We ran OFR2 on tetragonal CuSc3Mg2 [P4/mmm] and found that its N(E) within ~0.2 eV of E_F is 0.884 states/eV per atom.

We ran DFT-HSE06 on orthorhombic Pd3Te2 [Cmcm] and found that its N(E) within ~0.2 eV of E_F is 0.491 states/eV per atom.

When a (100)-oriented surface of tetragonal RhRuBaP2 [I-4m2] (7.9 Å thick film) is calculated with DFT-PBEsol, the N(E) within ~0.2 eV of E_F is 0.638 states/eV per atom.

When a (11-20)-oriented surface of hexagonal In3Ag [P-6m2] (9.7 Å thick film) is calculated with r²SCAN+D3(BJ) (remark: doubtful), the N(E) within ~0.2 eV of E_F is 0.288 states/eV per atom.

When a (110)-oriented surface of tetragonal Mo3Ti5 [P4/mmm] (4.5 Å thick film) is calculated with DFT-HSE06, the N(E) within ~0.2 eV of E_F is 0.706 states/eV per atom.

When a (001)-oriented surface of orthorhombic ZnAg6Au5 [Immm] (6.0 Å thick film) is calculated with DFT-r2SCAN (remark: doubtful), the N(E) within ~0.2 eV of E_F is 0.306 states/eV per atom.

We ran optB86b-vdW on a (010)-oriented surface of B19′ PdTi (13.6 Å thick film) and found that its N(E) within ~0.2 eV of E_F is 1.347 states/eV per atom.

When a (110)-oriented surface of tetragonal Al3AgY4 [P4/mmm] (10.0 Å thick film) is calculated with EV93, the N(E) within ~0.2 eV of E_F is 0.704 states/eV per atom.